hexagonal AlN(10-10) on top of hexagonal Co(10-11) | r2SCAN+rVV10 (remark: an idealized interface; this method failed its lab check) | inverse interface capacitance (electronic and ionic response): -1.2 m²/F | static EOT adder with relaxed ions: -0.4 Å
B1 MgO(100) on top of hexagonal Co(0001) | r2SCAN+rVV10 (remark: an idealized interface; this method failed its lab check) | inverse interface capacitance (electronic and ionic response): -1.5 m²/F | static EOT adder with relaxed ions: -0.5 Å
α-CaF2(111) on top of WSe2 monolayer | r2SCAN+rVV10 (remark: an idealized interface; this method failed its lab check) | inverse interface capacitance (electronic and ionic response): 8.4 m²/F | static EOT adder with relaxed ions: 2.9 Å
Pnma YAlO3(110) on P63/mmc Ru(0001) | r2SCAN+rVV10 (remark: an idealized interface; this method failed its lab check) | inverse interface capacitance (electronic and ionic response): -1.1 m²/F | static EOT adder with relaxed ions: -0.4 Å
orthorhombic CaZrO3(100) on top of cubic FeCo(110) | r2SCAN+rVV10 (remark: an idealized interface; this method failed its lab check) | inverse interface capacitance (electronic and ionic response): -1.0 m²/F | static EOT adder with relaxed ions: -0.4 Å
monoclinic ZrO2(110) on top of graphene | r2SCAN+rVV10 (remark: an idealized interface; this method failed its lab check) | inverse interface capacitance (electronic and ionic response): 8.7 m²/F | static EOT adder with relaxed ions: 3.0 Å
P-3m1 Ca(OH)2(0001) on monolayer WS2 | r2SCAN+rVV10 (remark: an idealized interface; this method failed its lab check) | inverse interface capacitance (electronic and ionic response): 9.0 m²/F | static EOT adder with relaxed ions: 3.1 Å
hexagonal BeO(11-20) on top of hexagonal Ti(10-10) | r2SCAN+rVV10 (remark: an idealized interface; this method failed its lab check) | inverse interface capacitance (electronic and ionic response): -1.2 m²/F | static EOT adder with relaxed ions: -0.4 Å